compound; symmetry; system; functional; HSE06 exfoliation energy per unit area with many-body dispersion (MBD-FI) [meV/Å²]
BaSb2F12; P-1; scheme: MBD-FI, parts: layers; HSE06+MBD-FI (on r2SCAN+rVV10's structures); 7.0
BeTe2O3F4; Pmn21; scheme: MBD-FI, parts: layers; HSE06+MBD-FI (on r2SCAN+D3's structures); 57.4